r²SCAN run on YLaSb2O8 in I-4, tetragonal finished: maximum polar-mode LO frequency ω_LO = 780 1/cm
r²SCAN run on GaZnON in Pmc21, orthorhombic finished: maximum polar-mode LO frequency ω_LO = 751 1/cm
r2SCAN and r2SCAN+rVV10 run on HfP2Se6 in R3, rhombohedral finished: maximum polar-mode LO frequency ω_LO = 503 1/cm
r²SCAN run on In2BaF8 in C2/m, monoclinic finished: maximum polar-mode LO frequency ω_LO = 487 1/cm
r2SCAN+U+rVV10 and HSE06 run on V2Te2O7F2 in P-1, triclinic finished: maximum polar-mode LO frequency ω_LO = 1028 1/cm
r2SCAN and HSE06 run on RhCa2F8 in C2/m, monoclinic finished: maximum polar-mode LO frequency ω_LO = 716 1/cm
r²SCAN run on Sn2CaO4 in Imma, orthorhombic finished: maximum polar-mode LO frequency ω_LO = 641 1/cm
PBEsol+U run on Fe4SrBaO8 in P-31m, trigonal finished: maximum polar-mode LO frequency ω_LO = 817 1/cm
r²SCAN run on AgB3O5 in Pna21, orthorhombic finished: maximum polar-mode LO frequency ω_LO = 1485 1/cm
r²SCAN run on Zn2MgF6 in P42/mnm, tetragonal finished: maximum polar-mode LO frequency ω_LO = 554 1/cm
r²SCAN run on LaCuO3 in Pbcm finished: maximum polar-mode LO frequency ω_LO = 680 1/cm
r²SCAN run on Ge3As4 in P-43m finished: maximum polar-mode LO frequency ω_LO = 285 1/cm
r²SCAN run on SrSbF5 in Pbcm, orthorhombic finished: maximum polar-mode LO frequency ω_LO = 553 1/cm
r2SCAN+U and HSE06 run on La3MnO6 in Cmc21 finished: maximum polar-mode LO frequency ω_LO = 656 1/cm
r2SCAN and r2SCAN+rVV10 run on ordered Hg0.5Cd0.5Te in Pnma, orthorhombic finished: maximum polar-mode LO frequency ω_LO = 176 1/cm
r²SCAN run on Tb2TiO5 in Pnma finished: maximum polar-mode LO frequency ω_LO = 883 1/cm
r²SCAN run on BaSi2O5 in C2/c finished: maximum polar-mode LO frequency ω_LO = 1182 1/cm
r²SCAN run on BiTeO4 in C2, monoclinic finished: maximum polar-mode LO frequency ω_LO = 741 1/cm
r²SCAN run on scheelite WSrO4 in I41/a, tetragonal finished: maximum polar-mode LO frequency ω_LO = 904 1/cm
r²SCAN run on SbO5S in P-1, triclinic finished: maximum polar-mode LO frequency ω_LO = 1262 1/cm
r²SCAN run on La2GeO7C in P-1, triclinic finished: maximum polar-mode LO frequency ω_LO = 1518 1/cm
r2SCAN+U and HSE06 run on V2CoK2O7 in P-421m, tetragonal finished: maximum polar-mode LO frequency ω_LO = 987 1/cm
r2SCAN+U and HSE06 run on InGeWO6 in P42nm, tetragonal finished: maximum polar-mode LO frequency ω_LO = 810 1/cm
r²SCAN run on Zn3CaO4 in Cm, monoclinic finished: maximum polar-mode LO frequency ω_LO = 591 1/cm
r2SCAN and HSE06 run on copper metaborate CuB2O4 finished: maximum polar-mode LO frequency ω_LO = 1223 1/cm
r2SCAN and r2SCAN+rVV10 run on KSmGeSe4 in P21 finished: maximum polar-mode LO frequency ω_LO = 317 1/cm
r²SCAN run on MoN2 in P63/mmc, hexagonal finished: maximum polar-mode LO frequency ω_LO = 774 1/cm
r²SCAN run on wolframite-type TaGaO4 in P2/c, monoclinic finished: maximum polar-mode LO frequency ω_LO = 820 1/cm
r²SCAN run on W2Zn2SrBa3O12 in R3m, rhombohedral finished: maximum polar-mode LO frequency ω_LO = 828 1/cm
r²SCAN run on SrCuScSeS2 in Cmcm finished: maximum polar-mode LO frequency ω_LO = 327 1/cm
r²SCAN run on tetragonal In2S3 finished: maximum polar-mode LO frequency ω_LO = 360 1/cm
r2SCAN and HSE06 run on AgSrF4 in C2/m, monoclinic finished: maximum polar-mode LO frequency ω_LO = 484 1/cm